Calculated properties

Within B2GP-PLYP-D3(BJ)//ωB97X-D3(BJ), the dissociation of gaseous Sb(OH)₂ into Sb(OH) and OH (remark: not checked against measurements) is found to have a BDE(0 K) of 3.38 eV.
Within HSE06+rVV10 on r²SCAN+rVV10 geometries, one Co atom on free-standing monolayer 1H-WS2 with two neighbouring empty S columns (remark: the same calculation in r2SCAN+rVV10 missed its lab check) is found to have a binding energy at the global-minimum site with respect to the free atom, positive if bound of 3.46 eV, an E_TS − E_free atom for penetration through the sheet of -0.81 eV, an energy at the most stable site relative to an adatom on the pristine sheet of -2.32 eV and an energy at the through-sheet saddle point with respect to an adatom on the defect-free sheet of 0.33 eV.
Within r²SCAN-D4/SMD//B3LYP-D4 with no outer waters, the aqueous conversion of [Ti(C6H5O7)(OH)(H2O)2] (distorted octahedral, singlet, ligand bound by 1 alcohol O and 2 carboxyl O, protonated at carboxyl O) to [Ti(C6H6O7)(OH)2(H2O)2] (octahedral, singlet, ligand bound by 1 alcohol O and 1 carboxyl O, protonated at carboxyl O ×2) (balanced by liquid water; ligand, in any protonation state: citrate) (remark: not checked against measurements) is found to have a standard Gibbs free energy change at 25 °C of 14.5 kJ/mol.
Within HSE06-D3(BJ)//r²SCAN+rVV10, the etch step (*Ge)2GeBr2 + HF(g) → (*Ge)GeBr2F + *GeH (HF breaking the Ge-Ge back bond; once the site has reacted with 1 Br2) on Ge(100)-(2×1), with one Br on each dimer atom (1.28 nm² cell) (remark: r2SCAN+rVV10 missed its lab check on barriers; a barrierless path may exist; a higher saddle may lie on the way; a ligand bridges two atoms, which the equation doesn't show; includes the strain of a crowded layer; other bonds change too; the saddle covers only a later part of the step; the saddle covers only part of the step) is found to have a reverse activation barrier of 0.49 eV.